aluminum (Al) [Fm-3m, cubic], under equibiaxial tensile strain in the (110) plane, relaxed along the normal by PBEsol (remark: past the first instability in r2SCAN) => average biaxial true stress at 26% equibiaxial strain 11.9 GPa, average biaxial true stress at 28% equibiaxial strain 11.7 GPa
clean (110) facet of W, full inhibitor layer of 2,2,6,6-tetramethyl-3,5-heptanedione (enol) (bound by Hthd → C11H19O2* + ½ H2), 1.3 molecules per nm² in a 1.48 nm² surface cell by RPBE//r²SCAN+rVV10 (remark: r2SCAN+rVV10 missed its lab check on layers' densities and losses; this form may be reached only by further steps) => average reaction energy per molecule -0.35 eV, ΔE for re-adding the most weakly bound molecule to the layer -0.21 eV
GeCl<sub>2</sub> adsorption complex on clean Cu(111), non-dissociative adsorption, θ = 1.14 nm⁻² by r²SCAN+rVV10 (remark: at best metastable, as a reacted form is lower in r2SCAN+rVV10) => surface deformation energy 0.06 eV, adsorbate contribution to the deformation energy 0.49 eV, interaction energy of adsorbate and substrate frozen in their adsorbed geometries -2.43 eV, nonlocal dispersion component of E<sub>ads</sub> -0.45 eV, adsorption-induced change in zero-point energy 0.01 eV, ω<sub>max</sub> of the adsorbate (harmonic) 260 cm^-1
CoSi [P213], 0.2 at.% excess Si by r²SCAN + transition-state theory with r²SCAN vibrations (remark: this method missed its lab check on diffusion in compounds; a lower path may exist) => Arrhenius activation energy of the mass-transport diffusion coefficient of complete formula units (not a tracer coefficient) at 300 °C 3.33 eV, log10 of the mass-transport (not tracer) diffusion coefficient of whole formula units in cm²/s at 100 °C -47.0, log10 of the mass-transport (not tracer) diffusion coefficient of whole formula units in cm²/s at 300 °C -31.3, log10 of the mass-transport (not tracer) diffusion coefficient of whole formula units in cm²/s at 400 °C -27.0, pre-exponential factor of the net-transport (non-tracer) diffusion coefficient of whole formula units 0.01 cm²/s, activation volume for net-transport (non-tracer) diffusion of whole formula units 0.58 atomic volumes
reaction H<sub>2</sub>* + O* → OH* + H* on Mo(321) by harmonic transition-state theory on r²SCAN+rVV10//rev-vdW-DF2 (remark: the same calculation in rev-vdW-DF2 missed its lab check on barriers) => log10 of the forward rate coefficient in s⁻¹ per surface site at 200 °C, for unit coverages of the reactants 3.0, log10 of the forward rate coefficient in s⁻¹ per surface site at 300 °C, for unit coverages of the reactants 4.7, log10 of the forward rate coefficient in s⁻¹ per surface site at 400 °C, for unit coverages of the reactants 5.9, base-10 logarithm of the per-site reverse rate constant in s⁻¹ at 300 °C and unit coverages 2.3
IGZO (InGaZnO<sub>4</sub>) [P2/m, monoclinic], substitutional S on the O site (SO), Ga and Zn ordered in rows, charge +1, spin 1/2, on the O site with 2 Ga and 2 Zn at a mean 2.03 Å, about Cs symmetry, nucleus: In with 6 O at 2.14 to 2.24 Å, 4.64 Å from the atom with the most spin, mean of 2 alike by r²SCAN on HSE06 geometries (remark: this charge is never the stable one) => indium-115 quadrupole coupling constant eQV_zz/h 191 MHz, Voronoi atomic spin population ρ 0.000 electrons
α-Si3N4 [P31c], Ce on Si's site, on the 6c site with 4 N neighbours at a mean 1.74 Å by r²SCAN with HSE06 band edges (remark: such peaks were too low in GaN; not checked against measurements) => PL peak position for radiative electron capture by the 0 charge state 1.97 eV
reaction Ni(dmap)2* → Ni(dmap)* + dmap* on Al/Ni-terminated NiAl(110), dmap: 1-dimethylamino-2-propoxide by RPBE//rev-vdW-DF2 (remark: this method puts whole depositions too far uphill) => energy of reaction with all species adsorbed separately -1.08 eV